Computed values

Crystal	Symmetry	System	Functional	Mean nearest-neighbour distance [angstrom]	Extent of the slab's atomic coordinates along the surface normal [angstrom]	Minimum atomic pair distance r_min [angstrom]
cubic CoCu2(311)	#225	8.2 Å thin film	PBEsol	2.376	5.731	2.321
hexagonal NZr(10-10)	#194	5.5 Å thin film	PBE	2.206	4.064	2.185
rhombohedral Ca2ClN(11-20)	#166	9.0 Å thin film	PBEsol	2.419	7.537	2.220
PdAuCuSn2	P3m1	(11-20) surface, 8.9 Å film	r²SCAN	2.647	7.270	2.578